First-principles data

clean Y2O3(111) slab with the bixbyite structure, reaction Y(acac)2* + Hacac(g) → Y(acac)3* + H* (on O) at a top Y atom (originally bonded to 5 O), 1.94 nm² cell
functional: r2SCAN+rVV10
remark: not checked against measurements; a state may be metastable
ligand-uptake reaction energy: -2.16 eV

single Co adatom on one layer of pseudomorphic Au on Ru(0001)
functional: RPBE
remark: not checked against measurements; the added element's arrangement is assumed
hopping diffusion barrier E_hop along the lowest-barrier direction: 0.111 eV
Ea for exchange with a surface atom: 0.463 eV

Ir (iridium) (space group No. 225), freestanding 0.77 nm thick membrane with (100) surface orientation, made, 4 atomic layers, with 6.7 H atoms/nm² adsorbed in an ordered layer on the top face, 300 K, current along [011], by projection on atomic spheres
functional: r²SCAN
ballistic conductance fraction on the H adatoms: 0.1 %
layer-resolved ballistic conductance fraction (layer 1 from the top): 28.3 %
layer-resolved ballistic conductance fraction (layer 2 from the top): 19.7 %
layer-resolved ballistic conductance fraction (layer 3 from the top): 21.0 %
layer-resolved ballistic conductance fraction (layer 4 from the top): 30.9 %

interstitial O at the coincidence interface of Al3Sc(111) with two sheets of graphene, one solute atom per 0.87 nm², matched at 3:16 surface cells, rotated by 30°, graphene strained by 1.8% and 1.8%
functional: RPBE+D4
remark: not checked against measurements; an idealized interface, with no sites tried inside the graphene
E_seg,min (bulk interstitial reference in Al3Sc, negative = bound): -1.65 eV

amorphous InGaZnO4 film surface with an areal OH density of 6.9/nm², tricarbonyl(trimethylenemethane)ruthenium adsorbed, 1.16 nm² cell
functional: transition-state theory on HSE06-D3(BJ)//r2SCAN+rVV10
remark: not checked against measurements; one patch of a glass that a learned potential made; the slab has a lower form
Arrhenius parameter Ea of molecular desorption at 250 °C: 0.78 eV
log10 of the first-order rate constant for molecular desorption in s⁻¹ at 150 °C: 7.9
log10 of the first-order rate constant for molecular desorption in s⁻¹ at 250 °C: 9.7
log10 of the first-order rate constant for molecular desorption in s⁻¹ at 350 °C: 10.8
log10 of the first-order rate constant for molecular desorption in s⁻¹ at 450 °C: 11.7

solid Zn(Et)2, molecular crystal, space group I41md, 2 formula units per primitive cell
functional: r2SCAN-D4//rev-vdW-DF2
remark: the same calculation in rev-vdW-DF2 missed its lab check on differences between like compounds; melting and decomposition are ignored; this method overstates metal-organics' vapor pressures, on average over tenfold
log10 vapour pressure (Pa) at -75 °C: -2.7
log10 vapour pressure (Pa) at -25 °C: 0.9
log10 vapour pressure (Pa) at 25 °C: 3.3
temperature at which the vapour pressure of the solid reaches 1 Torr: 271 K

the gas-phase reaction Hf2I8 → 2 HfI4
functional: RPBE//PBE0-D3(BJ)
remark: not checked against measurements
Δ_dissH(298 K): -44.9 kJ/mol

a-In–Ga–Zn–O with cation ratio In:Ga:Zn = 1:1:2, In atom (with a share of the trapped electrons; neighbours O at 2.10, 2.14, 2.20 and 2.43 Å; nearest metal Zn at 2.76 Å; 3.35 Å from the defect) at an O vacancy holding one H (charge -1; as H on metal; the missing O was bonded to 1 In, 1 Ga and 2 Zn; nearest metals Zn at 1.9 Å, Zn at 1.9 Å, In at 2.5 Å, Ga at 2.9 Å and In at 3.4 Å)
functional: HSE06 on r2SCAN geometries
remark: such values missed their lab check, which had only other elements; a learned potential made the glass; it may ionize in a larger cell; metals trap two of the electrons, and in HSE06 such forms are almost never as stable as charge +1; includes a lasting rearrangement of the glass
¹¹⁵In C_Q: -282 MHz
electric-field-gradient (EFG) asymmetry η: 0.49

Cu (copper) (space group No. 225), sulfur interstitial at an edge dislocation with Burgers vector b = 1/2⟨110⟩, Burgers vector 1/2⟨110⟩, line along ⟨112⟩, glide plane (111), one defect per 8.7 Å of line
functional: GGA-PBEsol
distance between S and its closest neighboring atom in the bulk: 2.07 Å
Löwdin atomic charge on S (bulk): -0.62 e

gaseous Hf(OH)3, name: trihydroxohafnium
functional: B2GP-PLYP-D3(BJ)//ωB97X-D3(BJ)
remark: not checked against measurements
vertical IE: 6.62 eV
adiabatic ionisation potential (AIP): 6.42 eV
vertical electron affinity: 0.33 eV
AEA: 0.46 eV
VDE (anion): 1.12 eV

amorphous InZnO_x (In/Zn = 5/1), O atom (bonded to 3 In and 1 Zn; to 4 In without the defect; 3.46 Å from the defect) at an O vacancy (charge 0; the missing O was bonded to 4 In; nearest metals In at 1.8 Å, In at 2.0 Å, In at 2.8 Å, In at 2.8 Å and In at 3.7 Å)
functional: HSE06 on r2SCAN geometries
remark: such values missed their lab check; a learned potential made the glass; the structure isn't a minimum in HSE06; it may ionize in a larger cell; includes a lasting rearrangement of the glass
NQCC C_Q for ¹⁷O: 3.44 MHz

monoclinic hafnium oxide, Fe_{i}, charge -1, spin 1/2, about C1 symmetry, nucleus: Hf with 7 O at 2.08 to 2.28 Å and 1 Fe at 2.74 Å, 2.74 Å from the atom with the most spin
functional: DD-PBE0 on HSE06 geometries
remark: hardly checked against measurements for such a metal; the orbital term is left out, and may be large; the isotropic part lacks core polarization
Hf-177 isotropic HFCC: -10.6 MHz
¹⁷⁷Hf anisotropic hyperfine parameter b (A∥ = a + 2b): -3.14 MHz